Relaxed structures from a DFT study of Ru(EtCp)2 adsorbed on fluorinated bixbyite In2O3(111), with 3.4 bridging F per nm²

They can include metastable forms and reference structures, such as a clean host or a free molecule. Learned potentials proposed many of the starting structures, and made any amorphous part.

A slab (C14F12H18In48O66Ru), relaxed in r2SCAN+rVV10 with the first 43 atoms held:
159
Lattice="14.3236 0 0 -7.1618 12.4046 0 0 0 33" pbc="T T F"
F 4.151 0.143 5.001
F 12.12 3.526 5
F 5.206 8.733 5
F -0.077 6.39 5.285
F 1.662 9.144 5.285
F -1.592 9.274 5.285
O 3.451 6.006 5.653
O -3.689 6.41 5.653
O 0.231 12.391 5.653
O 8.844 3.03 5.839
O 5.36 3.228 5.839
O 7.274 6.145 5.839
O 10.521 0.148 5.889
O 2.026 3.216 5.889
O 8.93 9.039 5.889
In -1.907 5.341 6.19
In 3.485 8.084 6.189
In -1.586 11.382 6.19
In 3.672 1.929 6.34
In 7.034 1.99 6.258
In 10.812 2.217 6.339
In 9.079 5.097 6.258
In 5.365 5.315 6.258
In 6.994 8.256 6.339
In -0.003 8.269 6.433
In 1.715 5.209 6.535
In -3.512 8.311 6.535
In 1.789 11.287 6.535
In 0.351 2.24 6.654
In -5.401 10.977 6.654
In 5.042 11.591 6.654
O 1.878 0.639 6.799
O 12.827 1.309 6.797
O 6.772 10.455 6.797
O -0.246 4.362 7.107
O 3.502 10.012 7.106
O -3.265 10.432 7.107
O 5.278 0.785 7.202
O 11.001 4.179 7.202
O 5.2 7.438 7.201
O -1.668 7.31 7.318
O 1.661 7.307 7.317
O -0.001 10.191 7.318
O 7.312 2.249 8.326
O 5.452 4.942 8.325
O 8.712 5.21 8.324
O 10.555 1.845 8.535
O 3.478 2.336 8.536
O 7.443 8.22 8.537
O 1.935 4.869 8.705
O -3.914 8.295 8.709
O 1.972 11.643 8.709
O 0.293 2.021 8.837
O -5.558 11.134 8.839
O 5.257 11.649 8.838
In 2.058 0.864 9.155
In 5.419 1.287 9.206
In 12.539 1.352 9.155
In 10.492 4.047 9.204
In 5.569 7.066 9.204
In 6.879 10.187 9.154
In -0.001 4.141 9.312
In -3.571 10.332 9.326
In 3.568 10.334 9.321
In 7.159 4.134 9.365
In 8.757 1.204 9.456
In 3.825 4.212 9.456
In 1.785 6.919 9.466
In 8.897 6.982 9.459
In -2.068 7.406 9.472
In 0.273 10.489 9.477
O -0.304 6.244 9.773
O 1.9 9.022 9.795
O -1.602 9.549 9.806
O -1.927 3.396 9.934
O 5.179 9.041 9.933
O -3.263 12.376 9.934
O 6.882 0.058 10.12
O 10.823 5.926 10.113
O 3.774 6.41 10.109
O 5.597 3.042 10.379
O 8.883 3.329 10.378
O 6.995 6.032 10.379
O 1.664 0.963 11.304
O 12.656 0.963 11.303
O 7.157 10.481 11.303
O 9.134 0.851 11.455
O 0.253 3.938 11.527
O 3.329 4.068 11.462
O 9.016 7.485 11.463
O -3.877 10.218 11.543
O 3.619 10.654 11.548
O -1.913 7.616 11.746
O 1.508 6.942 11.761
O 0.394 10.229 11.803
In -0.358 6.058 11.959
In 2.089 9.056 11.996
In -1.732 9.674 12.028
In -1.706 3.07 12.098
In 5.357 9.392 12.096
In -3.652 12.352 12.097
In 14.321 0.001 12.173
In 7.332 0.023 12.306
In 3.517 6.039 12.29
In 10.636 6.338 12.293
In 10.845 0.193 12.438
In 1.894 2.922 12.442
In 8.74 9.303 12.44
In 8.962 2.958 12.455
In 5.24 3.16 12.457
In 7.279 6.285 12.456
O 3.795 8.104 12.74
O -1.766 11.644 12.749
O -2.023 5.065 12.758
O 7.057 2.123 12.879
O 8.96 5.054 12.878
O 5.468 5.231 12.878
O 3.664 1.844 13.02
O 10.895 2.265 13.013
O 6.918 8.308 13.017
F 0.065 1.887 13.343
F -5.579 11.405 13.347
F 5.494 11.532 13.349
F 2.193 4.762 13.657
F -4.144 8.129 13.655
F 1.931 12.02 13.674
H -1.145 6.694 14.341
C -0.566 7.594 14.518
H 3.006 9.974 14.531
H 1.55 6.86 14.689
C 0.849 7.683 14.745
C -1.126 8.911 14.705
H -2.186 9.14 14.703
C 1.171 9.042 15.1
C -0.054 9.788 15.082
H -0.154 10.84 15.299
C 2.542 9.555 15.433
H 0.227 4.983 15.695
H 3.166 8.705 15.72
H 2 11.51 16.188
H 0.703 3.512 16.541
C 2.558 10.631 16.51
C 0.167 4.456 16.648
Ru -0.225 8.17 16.552
H 3.582 10.946 16.715
H -0.881 4.222 16.842
H 2.116 10.256 17.435
H 1.828 5.492 17.552
H -2.074 6.178 17.584
C 0.774 5.293 17.77
C -1.317 6.873 17.914
C 0.086 6.599 18.02
C -1.546 8.231 18.292
H -2.501 8.732 18.3
C 0.713 7.807 18.474
C -0.291 8.81 18.641
H 0.761 4.714 18.702
H 1.771 7.928 18.656
H -0.129 9.826 18.968

A slab (C14F12H18In48O66Ru), relaxed in r2SCAN+rVV10 with the first 43 atoms held:
159
Lattice="14.3236 0 0 -7.1618 12.4046 0 0 0 33" pbc="T T F"
F 4.151 0.143 5.001
F 12.12 3.526 5
F 5.206 8.733 5
F -0.077 6.39 5.285
F 1.662 9.144 5.285
F -1.592 9.274 5.285
O 3.451 6.006 5.653
O -3.689 6.41 5.653
O 0.231 12.391 5.653
O 8.844 3.03 5.839
O 5.36 3.228 5.839
O 7.274 6.145 5.839
O 10.521 0.148 5.889
O 2.026 3.216 5.889
O 8.93 9.039 5.889
In -1.907 5.341 6.19
In 3.485 8.084 6.189
In -1.586 11.382 6.19
In 3.672 1.929 6.34
In 7.034 1.99 6.258
In 10.812 2.217 6.339
In 9.079 5.097 6.258
In 5.365 5.315 6.258
In 6.994 8.256 6.339
In -0.003 8.269 6.433
In 1.715 5.209 6.535
In -3.512 8.311 6.535
In 1.789 11.287 6.535
In 0.351 2.24 6.654
In -5.401 10.977 6.654
In 5.042 11.591 6.654
O 1.878 0.639 6.799
O 12.827 1.309 6.797
O 6.772 10.455 6.797
O -0.246 4.362 7.107
O 3.502 10.012 7.106
O -3.265 10.432 7.107
O 5.278 0.785 7.202
O 11.001 4.179 7.202
O 5.2 7.438 7.201
O -1.668 7.31 7.318
O 1.661 7.307 7.317
O -0.001 10.191 7.318
O 7.313 2.25 8.326
O 5.45 4.944 8.326
O 8.712 5.208 8.326
O 10.554 1.845 8.537
O 3.479 2.337 8.536
O 7.446 8.218 8.536
O 1.932 4.874 8.708
O -3.913 8.287 8.708
O 1.975 11.646 8.708
O 0.294 2.025 8.838
O -5.561 11.136 8.835
O 5.258 11.649 8.837
In 2.058 0.866 9.153
In 5.417 1.29 9.206
In 12.541 1.352 9.155
In 10.49 4.043 9.204
In 5.566 7.065 9.205
In 6.879 10.186 9.15
In -0.002 4.148 9.323
In -3.578 10.33 9.31
In 3.569 10.33 9.322
In 7.158 4.135 9.365
In 8.755 1.205 9.461
In 3.822 4.216 9.457
In 1.781 6.924 9.476
In 8.896 6.981 9.461
In -2.063 7.391 9.471
In 0.283 10.489 9.471
O -0.296 6.247 9.806
O 1.906 9.019 9.804
O -1.603 9.544 9.771
O -1.93 3.395 9.935
O 5.185 9.041 9.929
O -3.261 12.371 9.932
O 6.878 0.061 10.117
O 10.824 5.922 10.116
O 3.769 6.412 10.115
O 5.597 3.045 10.379
O 8.881 3.327 10.381
O 6.992 6.032 10.382
O 1.663 0.957 11.3
O 12.655 0.961 11.302
O 7.166 10.477 11.3
O 9.128 0.851 11.466
O 0.246 3.939 11.535
O 3.327 4.07 11.461
O 9.019 7.478 11.468
O -3.881 10.211 11.523
O 3.626 10.659 11.534
O 1.511 6.957 11.803
O -1.908 7.621 11.752
O 0.388 10.242 11.759
In -0.347 6.064 12.021
In 2.09 9.078 12.025
In -1.742 9.679 11.954
In -1.708 3.071 12.098
In 5.366 9.397 12.09
In -3.653 12.341 12.095
In 7.159 12.401 12.168
In 7.329 0.017 12.299
In 3.504 6.043 12.293
In 10.634 6.327 12.295
In 10.845 0.185 12.438
In 1.893 2.907 12.434
In 8.747 9.296 12.443
In 8.958 2.954 12.458
In 5.235 3.162 12.455
In 7.273 6.284 12.459
O 3.812 8.12 12.729
O -2.028 5.066 12.772
O -1.768 11.611 12.76
O 7.051 2.114 12.88
O 8.952 5.049 12.883
O 5.458 5.233 12.886
O 3.672 1.83 13.005
O 10.893 2.26 13.013
O 6.925 8.308 13.024
F 0.064 1.871 13.341
F -5.563 11.399 13.338
F 5.502 11.519 13.342
F 2.176 4.682 13.66
F -4.121 8.12 13.658
F 1.952 11.922 13.654
H -1.785 7.512 14.381
H -0.713 10.011 14.401
C -0.75 7.756 14.569
C -0.188 9.078 14.567
H 3.352 6.594 14.791
C 0.299 6.84 14.943
C 1.205 8.969 14.915
H 1.873 9.81 15.041
H 0.199 5.769 15.063
C 1.501 7.587 15.184
C 2.812 7.027 15.641
H 4.017 8.824 15.594
H -2.658 6.165 16.114
H 2.612 6.185 16.309
C 3.72 8.05 16.305
Ru -0.084 8.248 16.548
H 9.97 6.177 16.604
H 4.631 7.575 16.669
H -3.51 8.481 16.733
C -3.334 6.345 16.952
H 3.216 8.53 17.147
C -3.177 7.763 17.488
H -3.118 5.599 17.72
H -1.761 10.343 17.675
C -1.782 8.118 17.903
C -1.236 9.441 17.955
C -0.749 7.225 18.343
H -0.833 6.151 18.411
H -3.84 7.899 18.352
C 0.114 9.364 18.413
H 0.786 10.197 18.548
C 0.416 7.989 18.655
H 1.355 7.597 19.015

A slab (C14F12H18In48O66Ru), relaxed in r2SCAN+rVV10 with the first 43 atoms held:
159
Lattice="14.3236 0 0 -7.1618 12.4046 0 0 0 33" pbc="T T F"
F 4.151 0.143 5.001
F 12.12 3.526 5
F 5.206 8.733 5
F -0.077 6.39 5.285
F 1.662 9.144 5.285
F -1.592 9.274 5.285
O 3.451 6.006 5.653
O -3.689 6.41 5.653
O 0.231 12.391 5.653
O 8.844 3.03 5.839
O 5.36 3.228 5.839
O 7.274 6.145 5.839
O 10.521 0.148 5.889
O 2.026 3.216 5.889
O 8.93 9.039 5.889
In -1.907 5.341 6.19
In 3.485 8.084 6.189
In -1.586 11.382 6.19
In 3.672 1.929 6.34
In 7.034 1.99 6.258
In 10.812 2.217 6.339
In 9.079 5.097 6.258
In 5.365 5.315 6.258
In 6.994 8.256 6.339
In -0.003 8.269 6.433
In 1.715 5.209 6.535
In -3.512 8.311 6.535
In 1.789 11.287 6.535
In 0.351 2.24 6.654
In -5.401 10.977 6.654
In 5.042 11.591 6.654
O 1.878 0.639 6.799
O 12.827 1.309 6.797
O 6.772 10.455 6.797
O -0.246 4.362 7.107
O 3.502 10.012 7.106
O -3.265 10.432 7.107
O 5.278 0.785 7.202
O 11.001 4.179 7.202
O 5.2 7.438 7.201
O -1.668 7.31 7.318
O 1.661 7.307 7.317
O -0.001 10.191 7.318
O 7.313 2.248 8.326
O 5.453 4.942 8.326
O 8.715 5.208 8.326
O 10.556 1.845 8.536
O 3.479 2.34 8.535
O 7.445 8.218 8.537
O 1.935 4.874 8.708
O -3.915 8.292 8.708
O 1.972 11.642 8.708
O 0.293 2.023 8.835
O -5.561 11.134 8.837
O 5.257 11.648 8.837
In 2.058 0.866 9.149
In 5.418 1.288 9.205
In 12.541 1.351 9.153
In 10.493 4.047 9.205
In 5.572 7.064 9.203
In 6.878 10.185 9.154
In 0 4.144 9.312
In -3.574 10.331 9.322
In 3.567 10.33 9.323
In 7.16 4.132 9.365
In 8.758 1.202 9.457
In 3.825 4.215 9.458
In 1.786 6.925 9.472
In 8.898 6.98 9.461
In -2.067 7.404 9.472
In 0.272 10.484 9.476
O -0.306 6.246 9.777
O 1.895 9.026 9.807
O -1.606 9.545 9.803
O -1.926 3.396 9.932
O 5.182 9.037 9.933
O -3.265 12.375 9.927
O 6.882 0.056 10.114
O 10.827 5.926 10.118
O 3.777 6.415 10.114
O 5.6 3.039 10.381
O 8.884 3.325 10.379
O 6.997 6.029 10.38
O 1.662 0.968 11.298
O 12.658 0.962 11.3
O 7.16 10.479 11.302
O 9.131 0.845 11.462
O 0.254 3.94 11.524
O 3.334 4.071 11.464
O 9.019 7.479 11.467
O -3.888 10.214 11.532
O 3.625 10.649 11.534
O 1.511 6.948 11.758
O -1.908 7.62 11.765
O 0.378 10.233 11.808
In -0.353 6.06 11.965
In 2.083 9.073 12.023
In -1.75 9.676 12.021
In -1.704 3.071 12.095
In 5.354 9.39 12.097
In -3.667 12.354 12.088
In 0 0 12.168
In 7.334 0.014 12.29
In 3.52 6.046 12.293
In 10.64 6.337 12.301
In 10.855 0.185 12.436
In 1.895 2.928 12.441
In 8.736 9.3 12.437
In 8.963 2.953 12.456
In 5.24 3.157 12.458
In 7.282 6.281 12.457
O -1.782 11.645 12.721
O -2.017 5.066 12.759
O 3.788 8.116 12.77
O 7.057 2.11 12.885
O 8.962 5.05 12.88
O 5.47 5.229 12.879
O 3.661 1.844 13.021
O 10.897 2.265 13.006
O 6.916 8.304 13.013
F 0.067 1.887 13.336
F -5.569 11.411 13.341
F 5.506 11.524 13.341
F 2.187 4.775 13.648
F -4.149 8.136 13.658
F 2.016 11.941 13.66
H -1.074 6.666 14.449
H 1.618 7.045 14.498
C -0.553 7.606 14.596
C 0.868 7.808 14.644
H -0.27 11.931 14.731
C -1.191 8.863 14.886
H -2.261 9.001 14.976
C 1.099 9.19 14.975
H 2.061 9.666 15.108
C -0.17 9.84 15.162
H -2.536 11.348 15.515
C -0.374 11.26 15.59
C -1.729 11.523 16.229
H 0.44 11.534 16.266
H 3.34 7.946 16.536
H 5.359 0.156 16.555
Ru 0.026 8.201 16.588
H -1.886 10.873 17.093
C 3.634 7.826 17.58
H 4.648 8.212 17.695
H 1.391 5.949 17.817
H 3.662 6.757 17.796
H -1.297 5.961 17.913
C -0.652 6.802 18.117
C 0.774 6.797 18.071
H 2.714 9.634 18.316
C 1.246 8.113 18.39
C -1.076 8.119 18.468
C 2.67 8.558 18.506
H -2.098 8.447 18.578
C 0.09 8.925 18.638
H 0.109 9.971 18.905
H 2.989 8.42 19.546

A slab (C14F12H18In48O66Ru), relaxed in r2SCAN+rVV10 with the first 43 atoms held:
159
Lattice="14.3236 0 0 -7.1618 12.4046 0 0 0 33" pbc="T T F"
F 4.151 0.143 5.001
F 12.12 3.526 5
F 5.206 8.733 5
F -0.077 6.39 5.285
F 1.662 9.144 5.285
F -1.592 9.274 5.285
O 3.451 6.006 5.653
O -3.689 6.41 5.653
O 0.231 12.391 5.653
O 8.844 3.03 5.839
O 5.36 3.228 5.839
O 7.274 6.145 5.839
O 10.521 0.148 5.889
O 2.026 3.216 5.889
O 8.93 9.039 5.889
In -1.907 5.341 6.19
In 3.485 8.084 6.189
In -1.586 11.382 6.19
In 3.672 1.929 6.34
In 7.034 1.99 6.258
In 10.812 2.217 6.339
In 9.079 5.097 6.258
In 5.365 5.315 6.258
In 6.994 8.256 6.339
In -0.003 8.269 6.433
In 1.715 5.209 6.535
In -3.512 8.311 6.535
In 1.789 11.287 6.535
In 0.351 2.24 6.654
In -5.401 10.977 6.654
In 5.042 11.591 6.654
O 1.878 0.639 6.799
O 12.827 1.309 6.797
O 6.772 10.455 6.797
O -0.246 4.362 7.107
O 3.502 10.012 7.106
O -3.265 10.432 7.107
O 5.278 0.785 7.202
O 11.001 4.179 7.202
O 5.2 7.438 7.201
O -1.668 7.31 7.318
O 1.661 7.307 7.317
O -0.001 10.191 7.318
O 7.315 2.252 8.324
O 5.451 4.945 8.326
O 8.714 5.209 8.325
O 10.556 1.846 8.536
O 3.479 2.338 8.535
O 7.443 8.221 8.535
O 1.932 4.872 8.708
O -3.916 8.292 8.706
O 1.975 11.644 8.709
O 0.294 2.024 8.838
O -5.561 11.136 8.837
O 5.256 11.648 8.838
In 2.059 0.866 9.155
In 5.417 1.292 9.204
In 12.541 1.35 9.153
In 10.493 4.047 9.204
In 5.564 7.065 9.205
In 6.878 10.186 9.154
In 0 4.144 9.32
In -3.578 10.332 9.314
In 3.567 10.327 9.325
In 7.16 4.135 9.365
In 8.757 1.206 9.458
In 3.824 4.216 9.457
In 1.782 6.92 9.476
In 8.894 6.983 9.457
In -2.065 7.398 9.467
In 0.281 10.49 9.472
O -0.303 6.244 9.793
O 1.905 9.014 9.804
O -1.606 9.542 9.778
O -1.925 3.395 9.932
O 5.183 9.039 9.933
O -3.261 12.373 9.934
O 6.88 0.066 10.112
O 10.824 5.93 10.11
O 3.769 6.413 10.12
O 5.6 3.044 10.379
O 8.886 3.329 10.38
O 6.995 6.034 10.379
O 1.664 0.961 11.303
O 12.656 0.961 11.301
O 7.16 10.479 11.304
O 9.134 0.852 11.463
O 0.253 3.939 11.544
O 3.329 4.067 11.456
O 9.018 7.486 11.462
O -3.88 10.214 11.53
O 3.621 10.649 11.542
O 0.387 10.251 11.747
O 1.497 6.944 11.797
O -1.903 7.624 11.768
In -0.364 6.061 11.992
In 2.077 9.063 12.024
In -1.738 9.683 11.969
In -1.708 3.062 12.093
In 5.356 9.387 12.096
In -3.654 12.346 12.097
In 7.16 12.403 12.171
In 7.33 0.023 12.293
In 3.512 6.039 12.306
In 10.631 6.34 12.289
In 10.845 0.18 12.44
In 1.903 2.916 12.44
In 8.74 9.302 12.442
In 8.964 2.956 12.457
In 5.239 3.162 12.455
In 7.277 6.284 12.457
O -2.044 5.06 12.73
O 3.799 8.109 12.75
O -1.768 11.626 12.756
O 7.057 2.117 12.878
O 8.958 5.053 12.88
O 5.469 5.229 12.879
O 3.672 1.835 13.013
O 10.896 2.256 13.019
O 6.922 8.306 13.019
F 0.069 1.879 13.346
F -5.566 11.403 13.342
F 5.5 11.531 13.346
F 2.266 4.723 13.673
F -4.144 8.123 13.661
F 1.947 11.928 13.656
H -0.834 10.089 14.396
H -0.062 4.826 14.554
C -0.352 9.129 14.552
H 1.814 9.716 14.649
C 1.071 8.925 14.671
H -2.07 7.708 14.785
C -1.002 7.873 14.803
C 1.28 7.55 15.031
C 0.008 6.89 15.104
H 2.236 7.077 15.2
H -2.372 5.347 15.3
C -0.213 5.446 15.448
C -1.587 5.146 16.03
H -3.021 9.602 16.021
H 0.58 5.138 16.135
H -1.663 4.093 16.305
Ru 0.077 8.527 16.566
H -1.772 5.753 16.918
H -4.478 9.802 16.995
C -3.39 9.87 17.013
H -3.127 10.912 17.202
H -0.768 11.084 17.66
H -3.126 7.914 17.882
C -0.457 10.099 17.971
C -2.811 8.944 18.076
H 1.764 10.322 18.13
C -1.317 8.972 18.178
C 0.89 9.696 18.22
C -0.479 7.873 18.563
C 0.878 8.317 18.587
H -0.823 6.878 18.802
H 1.74 7.718 18.836
H -3.227 9.21 19.055

A slab (C14F12H18In48O66Ru), relaxed in r2SCAN+rVV10 with the first 43 atoms held:
159
Lattice="14.3236 0 0 -7.1618 12.4046 0 0 0 33" pbc="T T F"
F 4.151 0.143 5.001
F 12.12 3.526 5
F 5.206 8.733 5
F -0.077 6.39 5.285
F 1.662 9.144 5.285
F -1.592 9.274 5.285
O 3.451 6.006 5.653
O -3.689 6.41 5.653
O 0.231 12.391 5.653
O 8.844 3.03 5.839
O 5.36 3.228 5.839
O 7.274 6.145 5.839
O 10.521 0.148 5.889
O 2.026 3.216 5.889
O 8.93 9.039 5.889
In -1.907 5.341 6.19
In 3.485 8.084 6.189
In -1.586 11.382 6.19
In 3.672 1.929 6.34
In 7.034 1.99 6.258
In 10.812 2.217 6.339
In 9.079 5.097 6.258
In 5.365 5.315 6.258
In 6.994 8.256 6.339
In -0.003 8.269 6.433
In 1.715 5.209 6.535
In -3.512 8.311 6.535
In 1.789 11.287 6.535
In 0.351 2.24 6.654
In -5.401 10.977 6.654
In 5.042 11.591 6.654
O 1.878 0.639 6.799
O 12.827 1.309 6.797
O 6.772 10.455 6.797
O -0.246 4.362 7.107
O 3.502 10.012 7.106
O -3.265 10.432 7.107
O 5.278 0.785 7.202
O 11.001 4.179 7.202
O 5.2 7.438 7.201
O -1.668 7.31 7.318
O 1.661 7.307 7.317
O -0.001 10.191 7.318
O 7.313 2.251 8.326
O 5.452 4.943 8.325
O 8.716 5.209 8.326
O 10.553 1.844 8.535
O 3.479 2.338 8.537
O 7.443 8.22 8.537
O 1.932 4.868 8.707
O -3.911 8.291 8.708
O 1.968 11.646 8.708
O 0.293 2.024 8.838
O -5.559 11.134 8.838
O 5.259 11.649 8.835
In 2.058 0.865 9.155
In 5.415 1.293 9.204
In 12.54 1.351 9.151
In 10.494 4.049 9.205
In 5.569 7.065 9.204
In 6.878 10.186 9.155
In -0.005 4.146 9.324
In -3.574 10.329 9.323
In 3.57 10.335 9.309
In 7.161 4.135 9.365
In 8.757 1.206 9.46
In 3.825 4.216 9.458
In 1.776 6.911 9.47
In 8.898 6.984 9.459
In -2.06 7.397 9.477
In 0.266 10.491 9.471
O -0.311 6.241 9.805
O 1.9 9.02 9.77
O -1.608 9.534 9.807
O -1.929 3.39 9.929
O 5.178 9.039 9.934
O -3.261 12.374 9.934
O 6.875 0.063 10.117
O 10.826 5.933 10.115
O 3.775 6.413 10.114
O 5.599 3.045 10.379
O 8.887 3.33 10.383
O 6.997 6.031 10.379
O 1.661 0.961 11.302
O 12.647 0.957 11.3
O 7.153 10.482 11.302
O 9.125 0.851 11.466
O 0.251 3.933 11.537
O 3.331 4.069 11.463
O 9.018 7.485 11.464
O -3.881 10.219 11.533
O 3.618 10.656 11.524
O 1.515 6.939 11.747
O -1.897 7.617 11.809
O 0.385 10.235 11.763
In 2.089 9.069 11.95
In -0.35 6.055 12.03
In -1.745 9.671 12.02
In -1.713 3.055 12.09
In 5.347 9.393 12.098
In -3.654 12.345 12.098
In 14.316 0.001 12.17
In 7.321 0.024 12.296
In 3.511 6.044 12.294
In 10.638 6.344 12.295
In 10.833 0.177 12.444
In 1.895 2.916 12.436
In 8.729 9.307 12.437
In 8.963 2.959 12.46
In 5.236 3.165 12.456
In 7.278 6.286 12.455
O -2.045 5.038 12.723
O 3.771 8.125 12.763
O -1.767 11.624 12.769
O 7.053 2.122 12.879
O 8.959 5.056 12.887
O 5.463 5.236 12.878
O 3.667 1.837 13.012
O 10.889 2.248 13.026
O 6.906 8.305 13.007
F 0.059 1.876 13.344
F -5.578 11.41 13.342
F 5.485 11.521 13.342
F 2.188 4.749 13.653
F -4.193 8.177 13.66
F 1.918 11.915 13.654
H 1.811 7.916 14.306
C 0.748 7.943 14.518
H 0.23 10.131 14.484
C -0.085 9.107 14.633
H -3.193 6.195 14.824
C -0.054 6.788 14.838
H 0.328 5.777 14.906
C -1.388 8.665 15.054
C -1.371 7.239 15.206
H -2.242 9.298 15.247
H -1.596 4.436 15.517
H 2.693 9.988 15.518
C -2.515 6.391 15.664
H 3.642 11.31 16.193
C -2.097 5.056 16.262
H -3.109 6.971 16.375
C 3.136 10.376 16.437
H 11.354 4.504 16.613
Ru 0.11 8.147 16.552
H 3.893 9.666 16.776
H -1.417 5.205 17.104
H 1.354 11.36 17.145
C 2.066 10.608 17.498
H 2.779 7.711 17.626
C 1.794 8.034 17.927
C 1.306 9.379 17.893
C 0.751 7.181 18.403
C -0.052 9.341 18.354
H -0.704 10.197 18.441
H 2.533 11.028 18.397
H 0.818 6.111 18.529
C -0.393 7.989 18.672
H -1.344 7.643 19.044
